Simulation summary

[DFT-r2SCAN] Ba0.969Ru0.031O in Fm-3m, random alloy: mean Ba–O NN distance = 2.78 Å, mean Ru–O NN distance = 2.56 Å